Calculated properties

- bare rutile-phase SnO2(110) slab, ligand transfer O* + COF2 → O-COF* + F*, which hands F to a top Sn atom (originally bonded to 5 O), surface unit cell of 1.29 nm²: RPBE//r²SCAN+rVV10 (remark: not checked against measurements; a barrierless path may exist; a higher saddle may lie on the way; sensitive to the slab's thickness; the saddle covers only a later part of the step; the saddle covers only part of the step) reverse activation energy 1.73 eV
- otherwise H-covered (000-1) surface of 4H-SiC, reaction Cl* + H* → HCl(g) (recombinative desorption) at two neighbouring top atoms (C-Cl and C-H), surface cell area 0.98 nm²: RPBE//r²SCAN+rVV10 (remark: r2SCAN+rVV10 missed its lab check on barriers; its electronic state is in doubt; the saddle may be that of another motion) Ea,rev (largest minimum-to-saddle rise) 0.03 eV
- aminated monoclinic HfO2(001), with 3.8 bridging NH2 and 3.8 bridging OH per nm², etch step *Hf + *OH + HF(g) + NH3(g) → *Hf-F + H2O(g) + NH3(g) (HF turning OH into H2O, with NH3 as the proton's relay), 1.06 nm² cell: rev-vdW-DF2//r²SCAN+rVV10 (remark: not checked against measurements; other bonds change too; the barrier may be largely the molecule's release from another site; the path doesn't form the gaseous product; the surface is metastable, as it has a lower form) barrier for the reverse step, starting from the adsorbed products 0.49 eV
- (101)-oriented α-cristobalite SiO2 with 4.9 single surface silanol groups per square nanometer, etch step (*NH)SiF3 + HCl(g) → *NH2 + SiClF3(g) (HCl breaking the last Si-N back bond), 1.63 nm² supercell: RPBE//r²SCAN+rVV10 (remark: r2SCAN+rVV10 missed its lab check on barriers; a higher saddle may lie on the way; the reference surface relaxed to a lower form; the saddle covers only a later part of the step; the saddle covers only part of the step) ΔE‡_rev (adsorbed products → TS) 0.11 eV
- LiF (100) surface, ligand transfer F* + BFCl2 → Cl* + BF2Cl, which hands Cl to a top Li atom (originally bonded to 5 F), surface unit cell of 1.18 nm²: rev-vdW-DF2//r²SCAN+rVV10 (remark: r2SCAN+rVV10 missed its lab check on barriers; a higher saddle may lie on the way; a lower path may exist; the saddle covers only a later part of the step; the saddle covers only part of the step) barrier for the reverse step, starting from the adsorbed products 0.27 eV
- clean Si(001)-(2×1), reaction BH3(g) → BH2* + H* (dissociative adsorption) at neighbouring atoms of two dimers in one row (bare Si and bare Si), surface cell area 2.36 nm²: rev-vdW-DF2//r²SCAN+rVV10 (remark: r2SCAN+rVV10 missed its lab check on barriers; a higher saddle may lie on the way; the path was followed in a higher electronic state; the saddle covers only a later part of the step; the saddle covers only part of the step) reverse activation energy 0.41 eV
- InAs (111)B (clean, 2x2 reconstruction), reaction Sb(CH3)3(g) → Sb(CH3)2* + CH3* (dissociative adsorption) at two atoms of one trimer (bare As and bare As), surface cell area 1.92 nm²: HSE06-D3(BJ)//r²SCAN+rVV10 (remark: r2SCAN+rVV10 missed its lab check on barriers; other bonds change too) reverse activation energy 1.97 eV
- a Ga dangling bond (backed by three N) near the interface of SiO2 on GaN(1-100), 0.7 Å into the GaN from interface 2, total charge 0, reaction: Ga• + H2O → Ga-OH + H: HSE06 (remark: one path at one site in one model; the end was held apart, and is no minimum; a doubtful saddle; no saddle lies above both ends; not checked against measurements) reverse activation energy 0.00 eV
- slab of Ge(111) whose top-layer atoms are each capped with one H, etch step (*Ge)SiBr3 + HF(g) + H2O(g) → *GeH + H2O(g) + SiBr3F(g) (HF breaking the last Si-Ge back bond, with H2O as the proton's relay), 1.25 nm² supercell: HSE06-D3(BJ)//r²SCAN+rVV10 (remark: r2SCAN+rVV10 missed its lab check on barriers; a higher saddle may lie on the way; the saddle covers only a later part of the step; the saddle covers only part of the step) ΔE‡_rev (adsorbed products → TS) 2.02 eV
- SiO2 layer on Si(001) (model no. 2), Si dangling bond (backed by three Si, a centre of the Pb family) near the interface, 1.2 Å into the Si from interface 2, total charge 0, reaction: Si-H + NH3 → Si-NH2 + H2: HSE06 (remark: one path at one site in one model; the bonds that change differ from those named; the products have a lower arrangement; not checked against measurements) reverse activation energy 0.62 eV, energy change of the reaction (products minus reactants) 1.35 eV
- GaN(0001) with a 3:1 OH:H2O termination of the top-layer Ga atoms, reaction O-H* + ZnEt2 → O-ZnEt* + C2H6 (first ligand exchange), surface cell area 1.05 nm²: RPBE//r²SCAN+rVV10 (remark: r2SCAN+rVV10 missed its lab check on barriers; a higher saddle may lie on the way; other bonds change too; the polar slab has an unscreened field; the saddle covers only a later part of the step; the saddle covers only part of the step) ΔE‡_rev (adsorbed products) 0.22 eV
- trivalent Si center back-bonded to two Si atoms and one O atom near the Si(001)/HfSiO4 interface, 0.6 Å into the Si from interface 2, the lower (001) face of Si against HfSiO4, total charge 0, reaction: Si• + H2S → Si-SH + H: HISS (remark: one path at one site in one model; the bonds that change differ from those named; the released atom ends up bonded, not free; not checked against measurements) reverse activation energy 1.04 eV